1. rhombohedral Be₁₀Mo₂C₇ in R3̄m, ion: Be, by: vacancy, directions: 1: a learned potential (on structures that it relaxed and DFT didn't) vacancy-mediated Be migration barrier (MLIP) 0.66 eV